Within RPBE, the (21-31) twin boundary in hcp Ru with Mn solute (one segregated atom for every 0.93 nm² of boundary) (remark: only its sign in r2SCAN was checked against measurements) is found to have a Rice-Wang change in the work of separation per solute atom (negative if embrittling) (solute left where the cleavage finds it) of -0.47 eV.

Within RPBE, Co at the coincidence interface of Mo(110) with Si-terminated 3C-SiC(111) (one solute atom per 0.84 nm², matched at 6:5 surface cells, rotated by 19.5°, SiC strained by 2.3% and 0.2%) (remark: the same calculation in r2SCAN missed its lab check; an idealized interface, with no sites tried inside the SiC) is found to have a Rice-Wang change in the work of separation per solute atom (negative if embrittling) (solute on the Mo fracture surface) of -0.33 eV.

indium in fcc copper at the (111)/(-1-15)[1-10] asymmetric tilt boundary (Σ = 9) (one segregated atom for every 1.00 nm² of boundary) was studied in RPBE (remark: only its sign in r2SCAN was checked against measurements), where its Rice-Wang change in the work of separation per solute atom (negative if embrittling) (solute left where the cleavage finds it) equals -0.46 eV.

Li at the coincidence interface of Cu(111) with Ru(0001) (one solute atom per 0.72 nm², matched at 13:12 surface cells, rotated by 16.1°, Ru strained by -2.7% and -2.7%) was studied in r2SCAN (remark: this method missed its lab check; an idealized interface, with no sites tried inside the Ru; the conductor would break within itself first), where its Rice-Wang change in the work of separation per solute atom (negative if embrittling) (solute on the Cu fracture surface) equals -0.65 eV and its change in the work of separation per area (solute on the Cu fracture surface) equals -0.14 J/m².

Mn substituting for Co at the coincidence interface of Si-terminated CoSi2(111) with N-terminated wurtzite AlN(000-1) (one solute atom per 1.10 nm², with AlN strained 0.7% and 0.7% to fit a 9:13 surface-cell match at 13.9° rotation) was studied in PBEsol (remark: the same calculation in r2SCAN missed its lab check; an idealized interface, with no sites tried inside the AlN; the conductor would break within itself first), where its Rice-Wang change in the work of separation per solute atom (negative if embrittling) (solute on the CoSi2 fracture surface) equals 0.92 eV.

Pt at the Σ17 (530)[001] symmetric tilt grain boundary in bcc Mo (one solute atom per 0.87 nm²) was studied in RPBE (remark: only its sign in r2SCAN was checked against measurements), where its Rice-Wang change in the work of separation per solute atom (negative if embrittling) (solute at its most stable site on either fracture surface) equals -0.49 eV.

platinum impurity at the CSL Σ3 (112)[1-10] symmetric tilt boundary in face-centred cubic rhodium (one segregated atom for every 0.71 nm² of boundary) was studied in r2SCAN (remark: only its sign was checked against measurements), where its Rice-Wang change in the work of separation per solute atom (negative if embrittling) (solute at its most stable site on either fracture surface) equals -0.27 eV and its change in the work of separation per area (solute at its most stable site on either fracture surface) equals -0.06 J/m².

gallium at the commensurate interface between Cu(111) and the Ta-terminated (0001) surface of trigonal Ta2N (one solute atom per 0.72 nm², with Ta2N strained -1.2% and -1.2% to fit a 13:9 surface-cell match at 13.9° rotation) was studied in PBEsol (remark: the same calculation in r2SCAN missed its lab check; an idealized interface, with no sites tried inside the Ta2N; the conductor would break within itself first), where its Rice-Wang change in the work of separation per solute atom (negative if embrittling) (solute on the Ta2N fracture surface) equals -0.06 eV.

Within r2SCAN, Hf at the coincidence interface of Mo(110) with O-terminated α-quartz SiO2(0001) (one solute atom per 1.19 nm², matched at 17:6 surface cells, rotated by 4.7°, SiO2 strained by -0.9% and -4.3%) (remark: this method missed its lab check; an idealized interface, with no sites tried inside the SiO2; the partner has distorted; the conductor would break within itself first; the fracture surfaces are metastable; the bare oxygen-rich face may have a lower form) is found to have a Rice-Wang change in the work of separation per solute atom (negative if embrittling) (solute on the Mo fracture surface) of 0.86 eV and a change in the work of separation per area (solute on the Mo fracture surface) of 0.12 J/m².

Within rev-vdW-DF2, W replacing Al at the coincidence-site interface joining the (111) face of Al3Sc to a graphene bilayer (one solute atom in 0.87 nm², cells matched 3:16 at the surfaces, in-plane twist 30°, graphene strains 1.8% and 1.8%) (remark: the same calculation in r2SCAN missed its lab check; an idealized interface, with no sites tried inside the graphene) is found to have a Rice-Wang change in the work of separation per solute atom (negative if embrittling) (solute on the Al3Sc fracture surface) of 0.02 eV.

Within r2SCAN, Ag at the coincidence interface of Ru(0001) with N-terminated WC-type TaN(0001) (one solute atom per 1.01 nm², matched at 16:13 surface cells, rotated by 13.9°, TaN strained by 2.2% and 2.2%) (remark: this method missed its lab check; an idealized interface, with no sites tried inside the TaN; the fracture surfaces are metastable) is found to have a Rice-Wang change in the work of separation per solute atom (negative if embrittling) (solute on the Ru fracture surface) of -0.91 eV and a change in the work of separation per area (solute on the Ru fracture surface) of -0.14 J/m².

Within r2SCAN, Sb substituting for Si at the coincidence interface of tetragonal MoSi2(110) with bcc Ta(110) (1 solute per 1.06 nm², 3:7 surface unit cell match, twist angle 24.7°, Ta strain 1.4% and -3.1%) (remark: this method missed its lab check; an idealized interface, with no sites tried inside the Ta; the conductor would break within itself first) is found to have a Rice-Wang change in the work of separation per solute atom (negative if embrittling) (solute on the Ta fracture surface) of -2.64 eV and a change in the work of separation per area (solute on the Ta fracture surface) of -0.40 J/m².

Within PBEsol, sigma-5 (210)[001] symmetric tilt grain boundary in fcc Ir with Pt impurity (one segregated atom for every 0.83 nm² of boundary) (remark: only its sign in r2SCAN was checked against measurements; the fracture surfaces are metastable) is found to have a Rice-Wang change in the work of separation per solute atom (negative if embrittling) (solute at its most stable site on either fracture surface) of -0.53 eV.

Sn at the Ru(0001)/TiN(111) coincidence interface with N-terminated TiN (one solute atom per 1.01 nm², with TiN strained 0.3% and 0.3% to fit a 16:13 surface-cell match at 13.9° rotation) was studied in RPBE (remark: the same calculation in r2SCAN missed its lab check; an idealized interface, with no sites tried inside the TiN), where its Rice-Wang change in the work of separation per solute atom (negative if embrittling) (solute on the Ru fracture surface) equals -1.95 eV.

Within r2SCAN, ruthenium substituted for silicon at the (011) twin boundary in MnP-structured NiSi (one segregated atom for every 0.66 nm² of boundary) (remark: not checked against measurements; may depend strongly on the coverage) is found to have a Rice-Wang change in the work of separation per solute atom (negative if embrittling) (solute at its most stable site on either fracture surface) of -0.37 eV, a change in the work of separation per area (solute at its most stable site on either fracture surface) of -0.09 J/m² and a free-surface segregation energy from a substitutional site in bulk NiSi (negative if bound) (solute at its most stable site on either fracture surface) of -0.57 eV.

Within RPBE, Cu at the Σ5 (001) twist grain boundary in fcc Al (one solute atom per 0.80 nm²) (remark: only its sign in r2SCAN was checked against measurements) is found to have a Rice-Wang change in the work of separation per solute atom (negative if embrittling) (solute at its most stable site on either fracture surface) of 0.21 eV.